Calculated properties

Calculations on gaseous WCpH (name: (cyclopentadienyl)hydridotungsten) with ωB97M-V//ωB97X-D3(BJ) yield a W 5d component of the MO emptied upon vertical ionization of 78 %, a C 2p component of the MO emptied upon vertical ionization of 20 % and an rms radius of the hole orbital for vertical ionization of 1.6 Å. Calculations on gaseous W(CO)5 (name: pentacarbonyltungsten) with ωB97M-V//ωB97X-D3(BJ) yield a W 5d component of the MO emptied upon vertical ionization of 65 %, an O 2p component of the MO emptied upon vertical ionization of 21 %, a C 2p component of the MO emptied upon vertical ionization of 12 % and an rms radius of the hole orbital for vertical ionization of 1.9 Å. With ωB97M-V//ωB97X-D3(BJ), we obtain for gaseous WF3 (name: tungsten trifluoride) (remark: a ground state's spin is unsure) a W 5d component of the MO emptied upon vertical ionization of 80 %, a F 2p component of the MO emptied upon vertical ionization of 16 % and an rms radius of the hole orbital for vertical ionization of 1.2 Å. Calculations on gaseous W(OH)4 (name: tetrahydroxotungsten) with ωB97M-V//ωB97X-D3(BJ) yield a W 5d component of the MO emptied upon vertical ionization of 69 %, a W 6s component of the MO emptied upon vertical ionization of 24 %, an O 2p component of the MO emptied upon vertical ionization of 6 % and an rms radius of the hole orbital for vertical ionization of 1.4 Å.